DFT results

Ag<sub>3</sub>SF<sub>2</sub> (C2/m), Br<sub>S</sub> defect, substituted fraction x = 1/5 | PBEsol | substitution energy: -0.2 eV
hafnium tungsten silicide (HfWSi) (Pnma), In<sub>Si</sub> defect, substituted fraction x = 1/8 | r2SCAN | substitution energy: 2.6 eV